DFT results

r2SCAN on HSE06 geometries run on wurtzite AlN in P63mc, Na on Al's site, charge -1, spin 1/2, about Cs symmetry, nucleus: N with 3 Al at 1.80 to 1.82 Å and 1 Na at 2.17 Å, 3.61 Å from the atom with the most spin, mean of 2 alike (remark: in a test radical the isotropic part was over 25% off the all-electron value) finished: ¹⁴N isotropic hyperfine coupling constant = 1.90 MHz, axial part b of the ¹⁴N hyperfine interaction (A∥ = a_iso + 2b) = 2.10 MHz